Calculated properties

hybrid DFT (HSE06) gives Ca$_4$MgS$_5$ (Immm) a volume of 22.0 Å³/atom.
PBEsol+D3(BJ) gives NaCP (Cc) a formation energy of 0.78 eV/atom.
PET-OMAD-S+D3(BJ) (machine-learned potential) predicts that Mg$_4$Zn$_2$S$_4$TeSe (Cm) has a shear modulus (Hill average) of 17.94 GPa, a Young's modulus (Hill average) of 48.88 GPa, a highest zone-centre vibration of the computed cell of 369.7 cm⁻¹, an energy of mixing from Mg2ZnS2Se and Mg2ZnS2Te in the Cmc21 structure of 3.989 meV/atom, a Poisson's ratio (Hill average) of 0.362 and a longitudinal speed of sound in a polycrystal of 4.922 km/s.
MS-PBEl gives AuSnSb (P3m1) a density of states within about 0.2 eV of the Fermi level of 0.432 states/eV per atom and a mean Fermi velocity of 11.26 10⁵ m/s.